* In3Zn3Co3Zr2Hf (Imm2, orthorhombic), biaxial ε_∥ = +1.5%, (001) plane: GGA-PBEsol strain-induced change in total energy 2.274 meV per atom, average in-plane stress (σ_xx + σ_yy)/2 (tensile > 0) 1.595 GPa
* InAg2Ta (F-43m, cubic): HSE average DOS within approximately ±0.2 eV of the Fermi level 0.512 states/eV per atom, average v_F 4.331 10⁵ m/s
* Ag2Sc2Sr3O5Se2 (I4/mmm, tetragonal): MACE-MPA-0 (machine-learned potential) minimum optical phonon frequency ω_min at the Γ point (imaginary modes negative) -69.01 cm-1
* Au2Hf3 (I4/mmm, tetragonal): optB86b-vdW average DOS within approximately ±0.2 eV of the Fermi level 1.042 states/eV per atom
* ZnMgO2 (R-3m, rhombohedral), +1.6% strain applied along the [0001] axis: GGA-PBEsol strain-induced change in total energy 1.818 meV per atom, applied uniaxial stress (σ > 0 for tension) 4.420 GPa
* MnFr2I5Cl (I4mm, tetragonal): MGGAC net spin moment 0.33 Bohr magnetons per atom
* ZnAu4Hf (Cmmm, orthorhombic): GGA-PBEsol speed of sound (longitudinal, polycrystalline) 3.453 km s⁻¹, polycrystalline transverse sound velocity 1.306 km s⁻¹, Debye temperature from elastic wave velocities 171.3 K
* Cd2YLa (Fm-3m, cubic): PET-OMat-S (machine-learned potential) shear modulus (VRH average) 17.76 GPa, E_Hill 47.13 GPa, elastic stiffness constant C11 56.65 GPa, elastic stiffness constant C12 39.63 GPa, elastic stiffness constant C44 28.93 GPa, Voigt-Reuss-Hill Poisson ratio ν_VRH 0.327
* Al5CuZr (P4/mmm, tetragonal): HSE formation enthalpy -0.30 eV atom⁻¹
* AlGa2Ba2Si (P-4m2, tetragonal): PBEsol+D3(BJ) theoretical bandgap 0.00 eV
* ZnAgCaSi2 (I-4m2, tetragonal), biaxial ε_∥ = +1.5%, (001) plane: HSEsol average DOS within approximately ±0.2 eV of the Fermi level 0.158 states/eV per atom, strain-induced change in total energy 4.156 meV per atom, average in-plane stress (σ_xx + σ_yy)/2 (tensile > 0) 2.288 GPa
* hcp Mg: r²SCAN lattice parameter along the a axis 3.192 Å, c-axis lattice parameter 5.112 Å, density ρ 1.790 g/cm^3, mean nearest-neighbour distance 3.151 Å, shortest Mg–neighbor distance in the first coordination shell 3.151 Å, maximum first-shell Mg–neighbour separation r_max 3.192 Å; vs experiment: a = 3.21, c = 5.21 Å (cph), density 1.738 g/cm³ (hcp, 293 K)